Computed values

HSE06-D3(BJ)//r2SCAN+rVV10 predicts that the reaction O-Mo(NtBu)2(NMe2)* + H2O → O-Mo(NtBu)2(OH)* + HNMe2 (co-reactant's ligand exchange; following O-H* + Mo(NtBu)2(NMe2)2 → O-Mo(NtBu)2(NMe2)* + HNMe2; the grafted Mo is bonded to one O of the surface) on SiO2(101) surface (α-cristobalite) bearing 4.9 OH/nm² as single silanols (lateral cell area of 1.63 nm²) (remark: not checked against measurements) has an adsorption energy before reaction (negative if bound) of -0.73 eV, a reaction energy (from the separated reactants to the separated products) of 0.12 eV, a reaction energy (from the separated reactants to the separated products, at the best site found) of 0.02 eV, a reaction energy (from the separated reactants to the adsorbed products, before desorption) of -0.68 eV and a desorption energy of the gaseous product of 0.80 eV. ωB97M-V//r2SCAN+rVV10 predicts that the etch step (*Si)3SiCl + HF(g) → (*Si)2SiClF + *SiH (HF breaking the Si-Si back bond) on Si(111) with every top Si atom bearing a single Cl (A = 1.15 nm² per surface cell) (remark: not checked against measurements) has an adsorption energy before reaction (negative if bound) of -0.14 eV.